Simulation summary

Calculations on H at the grain boundary of a Σ7 (321)[-111] symmetric tilt bicrystal of bcc Mo (interstitial, 1.08 solute atoms per nm²) with PBEsol + Landauer transport (remark: the same calculation in r2SCAN missed its lab check on pure metals' clean boundaries; may not be converged) yield a specific resistance added to the clean boundary's of 0 fΩ m², a specific resistance of 0.739 fΩ m², a mean electron reflection probability of 47.7 % and a Landauer conductance per area of 0.6452 ×10¹⁵ S/m².
Calculations on B at the symmetric tilt GB in hcp Ru with boundary plane (11-24) and tilt axis [1-100] (interstitial, 1.55 solute atoms per nm²) with PBEsol + Landauer transport (remark: the same calculation in r2SCAN missed its lab check on pure metals' clean boundaries; may not be converged) yield a specific resistance added to the clean boundary's of -0.043 fΩ m², a specific resistance of 0.699 fΩ m², a mean electron reflection probability of 55.0 % and a Landauer conductance per area of 0.7878 ×10¹⁵ S/m².